Computed values

Task: estimate the HSE06 hybrid DFT result for the silicon–oxygen complex (Si$_\text{C}$–O$_\text{i}$) in 4H-SiC (4H polytype, charge +1, spin 1/2, on the quasi-cubic site of C, about C1 symmetry, nucleus: C with 4 Si at 1.89 to 1.91 Å, 2.88 Å from the atom with the most spin) (remark: this charge is never the stable one).
Answer: principal ¹³C hyperfine value (smallest in size) 71.8 MHz, principal ¹³C hyperfine value (middle in size) 72.5 MHz, principal ¹³C hyperfine value (largest in size) 114 MHz and core-polarization part of the isotropic ¹³C hyperfine coupling -14.3 MHz